First-principles data

1. S phase (MgCuAl2), (010) surface: r2SCAN meta-GGA work function 3.60 eV
2. ScPt2In2(113) (Pmmn): r2SCAN meta-GGA work function 4.14 eV
3. NiPd5(103) (P4/mmm): r2SCAN meta-GGA work function 5.03 eV
4. U4Zr5C9 (I4/mmm), (001) surface: r2SCAN meta-GGA work function 2.62 eV